First-principles data

| crystal | space group | system | functional | result | experiment |
|---|---|---|---|---|---|
| purple plague (AuAl2) | - | +1% uniaxial strain along [110] | r²SCAN | calculated density 7.673 g/cm3; average nearest-neighbor distance 2.600 Å; shortest Al–X distance (X in the first shell) 2.600 Å; d_max from Al to its first coordination shell 2.606 Å; strain averaged over the two transverse directions -0.344 % | unstrained AuAl2 (C1, Fm-3m): density = 7.5 g/cm³ |
| LaZnIn | P63mc, #186 | - | r²SCAN | unit cell dimension a 4.773 Å; c-axis lattice parameter 7.842 Å; calculated density 6.849 g/cm3; average nearest-neighbor distance 2.937 Å | - |
| AlB5N6 | P3m1, #156 | at 6 GPa | PBE0@PBE | calculated energy gap 5.21 eV | - |
| Nb3VCo2Si4 | C2, #5 | - | r²SCAN | bulk modulus B_0 218 GPa | - |
| Cd4S3Te | Pm, #6 | - | Stillinger-Weber (force field) | lowest zone-center optical phonon frequency (negative if imaginary) 73.35 cm-1 | - |
| MoHf2Se3Te3 | P3m1 | - | PBEsol+DMFT | highest long-lived on-site d-electron moment in the paramagnetic (PM) phase 0.337 μ_B; maximum equal-time d-shell moment 1.917 μ_B; mass enhancement m*/m 1.167 | - |
| Rb2ReCl6 | Fm-3m, #225 | - | r²SCAN | E_onset (α = 10 μm⁻¹) 3.502 eV; R(589 nm) 10.65 %; real refractive index (589 nm) 1.969; k at 589 nm 0.000; real refractive index (193 nm) 1.822; k at 193 nm 0.391 | - |
| Sn2GeS6 | R-3, #148 | at 1 GPa | r²SCAN+rVV10 | CBM effective mass 0.39 m_0 | - |